Simulation summary

Crystal	Space group	experimental value	Theory	Calculated band gap E_g [eV]
BeCs2SiO4	Cmc21	-	HSE06	6.1
AlSiTe3	R-3	-	HSE06	1.8
BeRb4P2	R-3m	-	HSE06	1.6
AuCsP	Cmce	-	HSE06	1.4
NaAgBa2O4	P4/mmm	-	HSE06	2.4
CsH (caesium hydride)	Cmme	CsH (Fm-3m): band gap = 4.4 eV (at zero pressure)	HSE06	3.2
Au3Cs3Sb2	R-3m	-	HSE06	1.8
MnRb4SeCl4	P3m1	-	r2SCAN+rVV10	2.5
Na2S (sodium monosulfide)	P21/m	-	HSE06	3.1
PtLaGe3	I4mm	-	r2SCAN	0.0
CsAuF4 (cesium tetrafluoroaurate(III))	Pm-3m	-	G0W0 with spin-orbit coupling	7.8
CdMg3Li4As4	P-43m	-	HSE06	2.0